Compound  Symmetry  System  Functional  Schottky barrier for electrons against SrTiO3(001) by r2SCAN with HSE06's edges [eV]  Schottky barrier for holes against SrTiO3(001) by r2SCAN with HSE06's edges [eV]
TlS  Fm-3m, No. 225  partner: SrTiO3(001), face: (1 0 0)  r2SCAN with HSE06's edges  1.04  2.30
cubic ZrC  -  partner: SrTiO3(001)  r2SCAN with HSE06's edges  0.75  2.58